DFT results

Task: estimate the HSE06 hybrid DFT result for Mn_Ge in Cd2GeAs4 in Pnma (1/4 substitution) (remark: doubtful: the moment doesn't fit the electron count, so bands are partly filled on this k-mesh).
Answer: theoretical gap between filled and empty levels 0.000 eV, net spin moment of the cell 3.5 μB and largest spin moment on one atom 4.213 μB

Q: What does DD-PBE0 give for Bi_Sn in SnTlCl3 in P-1 (1/6 substitution)?
A: The theoretical gap between filled and empty levels is 2.009 eV, the net spin moment of the cell is 1 μB and the largest spin moment on one atom is 0.428 μB.

Q: What does DFT-LDA give for neutral Al_Sb (next to 1 Al and 3 Ga) in AlGa5As3Sb3 in P3m1 (calculated in a cell of 48 atoms)?
A: The theoretical gap between filled and empty levels is 0.000 eV.

Q: What does HSE06 hybrid DFT give for As_Ti in TiS2 in I4_1/amd (1/8 substitution)?
A: The theoretical gap between filled and empty levels is 0.000 eV.

Task: estimate the M08-SO result for Ag substituting for S in S in P3221 (1 in 54).
Answer: theoretical gap between filled and empty levels 3.358 eV, net spin moment of the cell 1 μB and largest spin moment on one atom 0.209 μB

Task: estimate the HLE17 result for Pt_Ge in orthorhombic GeSe (dopant: Pt, 25%).
Answer: theoretical gap between filled and empty levels 0.000 eV

Q: What does BLYP give for neutral Vac_Mg in MgCaGe in P31m (calculated in a cell of 27 atoms)?
A: The theoretical gap between filled and empty levels is 0.000 eV.

Q: What does DFT (PBEsol) give for In_Sn in Sn2Zn2PSb3 in C2 (1/8 substitution)?
A: The theoretical gap between filled and empty levels is 0.000 eV.